Calculated properties

1. AlSnS2 (aluminum tin sulfide) (space group R-3m, No. 166): GGA-PBEsol (ρλ)_avg over directions 24.80 10⁻¹⁶ Ω m², basal-plane resistivity scaling figure of merit (ρ0λ) 20.45 10⁻¹⁶ Ω m², c-axis resistivity–mean free path product 43.17 10⁻¹⁶ Ω m², ν_VRH 0.329